Task: estimate the r²SCAN result for decohesion between adjacent (111) planes in cobalt monoaluminide in Pm-3m, No. 221 (remark: this method missed its lab check; leaves out plastic flow and lattice trapping).
Answer: Griffith mode-I fracture toughness (lowest over the crack front's directions) 1.47 MPa m^0.5 and Griffith mode-I fracture toughness (highest over the crack front's directions) 1.48 MPa m^0.5

Q: What does r²SCAN give for cleavage on the (111) plane of AlSb in F-43m (remark: this method missed its lab check; the clean faces are a reconstruction, which may need heat to form; may depend on the slab's thickness; leaves out plastic flow and lattice trapping)?
A: The Griffith mode-I fracture toughness (lowest over the crack front's directions) is 0.373 MPa m^0.5 and the Griffith mode-I fracture toughness (highest over the crack front's directions) is 0.376 MPa m^0.5.

Task: estimate the r²SCAN result for cleavage on the (001) plane of PdSi in Pnma (MnP-type structure, axes b < a < c) (remark: this method missed its lab check; leaves out plastic flow and lattice trapping).
Answer: Griffith mode-I fracture toughness (lowest over the crack front's directions) 0.69 MPa m^0.5 and Griffith mode-I fracture toughness (highest over the crack front's directions) 0.79 MPa m^0.5

Task: estimate the r²SCAN result for decohesion between adjacent (111) planes in tungsten silicide in I4/mmm, No. 139 (C11b structure) (remark: this method missed its lab check; leaves out plastic flow and lattice trapping).
Answer: Griffith mode-I fracture toughness (lowest over the crack front's directions) 1.54 MPa m^0.5 and Griffith mode-I fracture toughness (highest over the crack front's directions) 1.61 MPa m^0.5